Simulation summary

ScYO2 (space group R-3m), at the lattice parameters of LaYO2
functional: HISS
calculated band gap: 0.00 eV

VWO5 (space group P4/n)
functional: rVV10
calculated band gap: 0.41 eV

Fr2LuAgI2Br4 (space group I4/mmm)
functional: B3PW91
calculated band gap: 4.01 eV

RhZnAl4 (space group I4_1/amd)
functional: BEEF-vdW
calculated band gap: 0.00 eV